{"formula": "Sr2PtRuO6", "sg": "C2/m", "xc": "r²SCAN", "shear modulus μ [GPa]": 47.7, "Young's modulus E [GPa]": 128, "Poisson ratio": 0.34, "mass per unit volume [g/cc]": 6.96, "B [GPa]": 124, "universal anisotropy": 2.6}
{"formula": "ZrTiAu₆", "sg": "C2/m, no. 12", "xc": "r²SCAN", "single-crystal elastic constant C44 [GPa]": 41.6, "single-crystal elastic constant C55 [GPa]": 36.6, "single-crystal elastic constant C66 [GPa]": 62.1, "single-crystal elastic constant C15 [GPa]": -27.6, "single-crystal elastic constant C25 [GPa]": 10.3, "single-crystal elastic constant C35 [GPa]": 20.7}
{"formula": "Fe₂Pt₉Ag", "sg": "P4/mmm, no. 123", "xc": "r²SCAN", "average Bader volume of Fe [Å³]": 9.4, "average Bader volume of Pt [Å³]": 16.4, "average Bader volume of Ag [Å³]": 13.5}
{"formula": "Li₂CuI₃", "sg": "Cc, no. 9", "xc": "r²SCAN+rVV10", "Cu 3d PDOS per atom integrated over occupied states": 9.9, "occupied Cu 3d band centre relative to the VBM [eV]": -0.93, "I 5p PDOS per atom integrated over occupied states": 5.6, "occupied I 5p band centre relative to the VBM [eV]": -2.86}
{"formula": "Ba4Pt3Ga", "sg": "Pmm2", "xc": "r²SCAN", "small-sphere absorption in water over the 400–700 nm range [μm²/μm³]": 17, "small-sphere absorption in water over the 700–1350 nm range [μm²/μm³]": 7.4}
{"formula": "CsTlCoBr4", "sg": "P21/m", "xc": "r²SCAN+U+rVV10", "m_e* (DOS) [m_e]": 12, "N_C (300 K) [per cm³]": 1e+21, "energy separation to the next conduction band of the same spin [eV]": 0.01, "m_h [m_e]": 1.3, "DOS effective mass m*_DOS (holes) [m_e]": 1.4, "effective DOS N_v (T = 300 K) [per cm³]": 4.1e+19}
{"formula": "Cs3Ca2NpS6", "sg": "C2/m", "xc": "r²SCAN+rVV10", "electron effective mass [m_e]": 3.90}
{"formula": "Cr₃NbS₈", "sg": "R-3m, no. 166", "xc": "r²SCAN", "intraband plasma frequency [eV]": 1.45, "√⟨v_F²⟩ [×10⁵ m/s]": 1.60, "resistivity–mean free path product (ρλ) [×10⁻¹⁶ Ω m²]": 43.5, "minimum plasma frequency [eV]": 1.41, "largest principal plasma frequency [eV]": 1.47, "resistivity–mean free path product along the best axis [×10⁻¹⁶ Ω m²]": 40.4}